DFT (PBE) gives In substituting for Nb in NbTa3O8 (space group P4/mmm) (1 in 4) (remark: doubtful) a substitution energy E_sub of -0.86 eV. SevenNet-0 (machine-learned potential) predicts that ScGaAl2O6 (space group R3) has a formation energy of -2.78 eV/atom. DFT (PBEsol) gives TiNbCN (space group P4/mmm) a lattice parameter along the a axis of 3.074 Å and a c-axis lattice parameter of 4.326 Å. PET-OMAD-S+D3(BJ) (machine-learned potential) predicts that a free-standing 2D crystal of MoSeS (space group C2/m) (thickness 1 layer) has a cleavage energy of 0.86 J m-2.